Simulation summary

DFT-r2SCAN predicts that RbFeTaSe$_{3}$ (P2$_{1}$/m, monoclinic) has a heat of formation of -0.9 eV per atom.
r²SCAN+U predicts that Ra$_{2}$UPuO$_{6}$ (Fm$\bar{3}$m, cubic) has a heat of formation of -3.4 eV per atom.
r²SCAN+rVV10 predicts that Pa$_{2}$ZrSe$_{6}$ (C2/m, monoclinic) has a heat of formation of -1.5 eV per atom.
DFT-r2SCAN gives RhSbO$_{4}$ (Imma, orthorhombic) a heat of formation of -1.2 eV per atom.
DFT-r2SCAN predicts that Sr5Rh3 (P63/mcm) has a heat of formation of -0.1 eV per atom.
DFT-r2SCAN predicts that Zr$_{3}$FeAu (Fmmm, orthorhombic) has a heat of formation of -0.2 eV per atom.
DFT-r2SCAN predicts that Li$_{4}$PbGeO$_{6}$ (C2, monoclinic) has a heat of formation of -1.8 eV per atom.
DFT-r2SCAN gives Sr$_{2}$Zn$_{3}$In (Fmmm, orthorhombic) a heat of formation of -0.3 eV per atom.
DFT-r2SCAN gives Zr3Rh2AuZn3 (P-62m) a heat of formation of -0.7 eV per atom.
DFT-r2SCAN predicts that LaEuCoH$_{6}$ (F$\bar{4}$3m, cubic) has a heat of formation of -0.6 eV per atom.
DFT-r2SCAN gives Mg$_{2}$HfPt$_{3}$ (P$\bar{3}$m1, trigonal) a heat of formation of -1.0 eV per atom.
DFT-r2SCAN predicts that FrCu2F6 (I41/amd) has a heat of formation of -2.1 eV per atom.
DFT-r2SCAN predicts that Sr2UHfP4 (P2/m) has a heat of formation of -1.4 eV per atom.
DFT-r2SCAN predicts that TiCuSn (I4/mmm, tetragonal) has a heat of formation of -0.2 eV per atom.
r²SCAN+rVV10 gives Bi$_{2}$AlTe$_{2}$BrCl$_{4}$ (C2/c, monoclinic) a heat of formation of -1.1 eV per atom.
DFT-r2SCAN predicts that Rb$_{3}$PbNp$_{2}$O$_{9}$ (P$\bar{3}$m1, trigonal) has a heat of formation of -2.5 eV per atom.
r²SCAN+rVV10 predicts that Ba2NdPaAs4 (P2/m, monoclinic) has a heat of formation of -1.5 eV per atom.
DFT-r2SCAN predicts that YPtAgAu (F$\bar{4}$3m, cubic) has a heat of formation of -0.7 eV per atom.
DFT-r2SCAN predicts that Sr$_{2}$Ir$_{5}$Si$_{4}$ (Fmmm, orthorhombic) has a heat of formation of -0.8 eV per atom.
DFT-r2SCAN gives LaRh3Sn2 (P6/mmm) a heat of formation of -0.7 eV per atom.
r²SCAN+U gives CeMoBO$_{6}$ (P2$_{1}$/c, monoclinic) a heat of formation of -2.8 eV per atom.
DFT-r2SCAN gives SrFe4Al8 (I4/mmm) a heat of formation of -0.2 eV per atom.
DFT-r2SCAN predicts that ordered Hf$_{2}$In$_{0.5}$Ga$_{0.5}$P (P$\bar{6}$m2, hexagonal) has a heat of formation of -0.9 eV per atom.
DFT-r2SCAN gives Ca2Rh2Ge (C2/c) a heat of formation of -0.7 eV per atom.
DFT-r2SCAN predicts that SrIn2SnO6 (R-3) has a heat of formation of -2.1 eV per atom.
r²SCAN+rVV10 gives C$_{8}$H$_{8}$FNO (Cc, monoclinic) a heat of formation of -0.3 eV per atom.
DFT-r2SCAN gives V5Ni (Cmmm) a heat of formation of -0.1 eV per atom.
DFT-r2SCAN predicts that CaPt$_{4}$Sn$_{2}$ (P4$_{2}$/mnm, tetragonal) has a heat of formation of -0.6 eV per atom.
DFT-r2SCAN gives Sr$_{2}$AuGe$_{2}$ (C2/m, monoclinic) a heat of formation of -0.7 eV per atom.
r²SCAN+rVV10 gives K$_{4}$HoAc$_{3}$S$_{8}$ (R$\bar{3}$m, rhombohedral) a heat of formation of -2.2 eV per atom.
DFT-r2SCAN gives Pt6Cu5B (Immm) a heat of formation of -0.1 eV per atom.
DFT-r2SCAN gives Pd$_{2}$Au$_{8}$Sn (C2/m, monoclinic) a heat of formation of -0.1 eV per atom.